At the HSE06 level, PdNb4Se8 (space group P63/mmc) shows a theoretical electronic band gap of 0.00 eV.